Simulation summary

Calculations on CdAs2PbO6 (No. 146) with r²SCAN yield a density of 5.554 g/cm³, a mean distance to the nearest neighbour of 1.869 Å, a lattice constant a of 5.909 Å, a lattice constant c of 16.77 Å and a mean distance from the As site to its 6 nearest neighbours of 2.486 Å.

With GGA-PBEsol, we obtain for Nb4VN5 (No. 38) (remark: doubtful) an electron-phonon coupling constant λ of 0.108 and an electrons' mean free path at 300 K of 15.93 nm.

Calculations on NaCeS2 (No. 166) with r²SCAN yield a volume of 24.9 Å³/atom.

With r²SCAN, we obtain for AlIn5N6 (No. 146) an elastic constant C33 of 251.2 GPa, an elastic constant C44 of 58.71 GPa, a Poisson's ratio (Hill average) of 0.308, a Vickers hardness (empirical estimate) of 9.894 GPa, a longitudinal speed of sound in a polycrystal of 6.037 km/s and a transverse speed of sound in a polycrystal of 3.178 km/s.

With vdW-DF2, we obtain for Hf2SnSSe5 (Cm) (+2% uniaxial strain along [010]) an energy relative to the unstrained cell of 2.732 meV/atom and a uniaxial stress, positive in tension of 1.562 GPa.

With r²SCAN, we obtain for Ru2SiP (No. 123) a formation energy of -0.39 eV/atom.

Calculations on Mg4SnZnO6 (No. 12) with GGA-PBEsol yield a hole mass (harmonic mean over directions) of 2.188 m_e, a shear modulus (Hill average) of 46.00 GPa, a Young's modulus (Hill average) of 123.9 GPa, a Poisson's ratio (Hill average) of 0.347 and a longitudinal speed of sound in a polycrystal of 6.315 km/s.

With r²SCAN, we obtain for ordered Sn0.875Ge0.125 (No. 8) a volume of 33.7 Å³/atom.